Formula; Space group; Functional; Volume per atom [Å³ per atom]
Tl6Se2IBr2; C2/m; r²SCAN+rVV10; 33.5